Calculated properties

zinc tin oxide ZnSnO2 (Pmm2) / PBE0@PBE / calculated E_g (direct) 2.698 eV
ruthenium (Ru) / DFT-PBEsol / elastic stiffness constant C13 194.9 GPa / elastic stiffness constant C33 704.6 GPa / elastic stiffness constant C44 206.0 GPa [experiment: C13 = 168.2 GPa (hcp, single crystal, 298 K, adiabatic), C33 = 624 GPa (hcp, 300 K), C44 = 189.2 GPa (hexagonal, single crystal, 293 K, ultrasonic)]